crystal  space group  system  method  remark  result
the aqueous cleavage of the In-N bond of InCl2(H2O)-NH2 (a cluster model of InN) by HCl  -  3 further explicit waters, etchant at 1 mol/L, its parts already together, a path on which the metal first binds the new group  ωB97M-V/SMD//B3LYP-D4  this method missed its lab check; the metal has fewer neighbors than in many solids, so may react far more easily than its film; the metal may hold too few waters; ωB97M-V's barriers on metals are below measured ones  gas-phase ΔEel part of the activation Gibbs energy at 25 °C 31.3 kJ mol⁻¹; continuum solvation contribution to ΔG‡ at 25 °C 22.9 kJ mol⁻¹; ZPE part of the Gibbs barrier (25 °C) -5.2 kJ mol⁻¹; finite-temperature enthalpy correction to the Gibbs free energy barrier (without ZPVE) at 25 °C -0.5 kJ mol⁻¹; entropic barrier −TΔS‡ at 25 °C 1.0 kJ mol⁻¹
the gas-phase dissociative ionization e⁻ + Ti(NMe2)(OH) → Ti(NMe2)⁺ + OH + 2 e⁻  -  -  ωB97M-V//ωB97X-D3(BJ)  not checked against measurements  thermochemical onset at 0 K 11.03 eV
adsorbate-free Cu(111)  -  I atom (bonded to 3 Cu of the surface; one of 2 alike) of intact adsorbed SiH2I2, coverage 1.14 × 10¹⁴ cm⁻²  r²SCAN+rVV10  partly dissociated, with a bond stretched by over 18%; at best metastable, as a reacted form is lower  distance from I to the nearest surface Cu atom 2.64 Å; longest adsorbate–surface I–Cu bond 2.94 Å; vertical distance above the highest heavy atom of the adsorbate-free surface 2.3 Å
nitrogen substituting for oxygen in amorphous indium zinc oxide with In:Zn = 1:2  -  at an O site with original Zn–O bonds of 2.02 and 2.04 Å and In–O bonds of 2.09 and 2.16 Å  DD-PBE0  a learned potential made the glass; not checked against measurements, and a related check on crystals missed; a single hole may be bound too weakly; one site in one model  correlation energy U including structural relaxation -0.15 eV
first intermediate in the cleavage of the Si–Ge bond of the SiGe cluster model SiH(GeH₃)₂-GeH₃ by HF in aqueous solution  -  3 further explicit waters, etchant at 1 mol/L, associative path; at this point: adduct  ωB97M-V/SMD//B3LYP-D4  -  bond order (Wiberg) of the Si–Ge linkage to the departing fragment 0.95; partial charge on the central Si from IAO population analysis 0.48 e; IAO atomic charge on the departing Ge atom 0.19 e; WBI of the newly formed Si–F bond 0.28
alpha-quartz SiO2  P3221  S on O's site  r²SCAN with HSE06 band edges  -  q_max (stable charge states) 1 e
tetragonal (P42/nmc) HfO2 with Y on 12.5% of the cation sites, Si on 6.25% of the cation sites and compensating vacancies on 3.12% of the O sites  -  stress-free, one quasi-random Hf26Y4Si2O62 cell  HSE06 on r²SCAN+rVV10 geometries  not checked against measurements; the polar phase is strongly distorted  highest occupied energy level vs. that of the polar Pca2_1 polymorph, aligned on the anions -0.11 eV; lowest unoccupied level relative to that of the polar Pca21 phase, aligned at the anions 0.40 eV
wurtzite GaN with 4.17% Li and 8.33% Zr on the cation sublattice  -  stress-free, Ga₄₂Zr₄Li₂N₄₈ SQS supercell, one configuration, monodomain  LDA  not checked against measurements  piezoelectric constant e33 1.14 C m⁻²; piezoelectric constant e31 -0.51 C m⁻²; piezoelectric constant e15 -0.32 C m⁻²; e31,f -0.88 C m⁻²
clean ruthenium (0001) surface  -  bis(ethylcyclopentadienyl)ruthenium adsorbed on a full inhibitor layer of methanethiol (bound by MeSH → CH3S* + ½ H2; 6.3 per nm²), 1.57 nm² surface unit cell  optB88-vdW//r²SCAN+rVV10  not checked against measurements  molecular adsorption energy (negative if bound) -0.68 eV
amorphous In-Ga-Zn-O (In:Ga:Zn = 1:3:6)  -  O atom (of a hydroxyl; neighbours Ga at 1.85 Å (which has 5 O), Ga at 2.04 Å (5 O); H at 0.982 Å; 0.98 Å from the defect) at interstitial H (charge +1; as a hydroxyl; nearest metals Zn at 2.4 Å, Ga at 2.4 Å, Ga at 2.5 Å, Ga at 2.5 Å and Zn at 2.6 Å)  r²SCAN with a full core hole  such values missed their lab check; a learned potential made the glass; includes a lasting rearrangement of the glass  O K-edge absorption onset shift relative to the same atom without the defect 2.03 eV; shift of the intensity-weighted mean energy of the O K-edge absorption vs. the same atom with the defect absent 0.91 eV
diffusion of the Si self-interstitial in bulk B20 CoSi  -  -  r2SCAN  this method missed its lab check; the defect's lowest form includes an antisite, and might come apart  migration energy 0.59 eV
CH₂NH(ads) → CH₂N(ads) + H(ads) on Si-terminated RhSi(011) (MnP type, axes b < a < c)  -  -  harmonic transition-state theory on RPBE//rev-vdW-DF2  -  log10 of the forward rate constant in s⁻¹ at 200 °C 6.6; log10 of the forward rate constant in s⁻¹ at 300 °C 8.0; log10 of the forward rate constant in s⁻¹ at 400 °C 9.0; log10 kb (s⁻¹ per site, unit coverages) at 300 °C 6.4; log10 of the reactive sticking coefficient at 300 °C -3.5